compound & system & method & remark & isotropic ¹⁷O hyperfine constant a_iso [MHz] & ¹⁷O hyperfine coupling A_xx (smallest-magnitude principal value) [MHz] & principal ¹⁷O hyperfine coupling constant of intermediate magnitude [MHz] & ¹⁷O hyperfine principal value (largest in magnitude) [MHz] \\
\hline
low-density amorphous structure of InGaZnO4 at 4.75 grams per cubic centimetre & O atom (neighbours Ga at 1.87 Å (which has 4 O), In at 2.11 Å (4 O), In at 2.13 Å (5 O); 3.18 Å from the defect) at an O vacancy (charge +1; the missing O was bonded to 3 In and 1 Ga; nearest metals In at 2.0 Å, In at 2.3 Å, In at 2.5 Å, Ga at 2.7 Å and Zn at 3.5 Å) & HSE06 on r2SCAN geometries & not checked against measurements; a learned potential made the glass; this form is never the stable one in HSE06 & -39.2 & -26.2 & -26.5 & -64.9 \\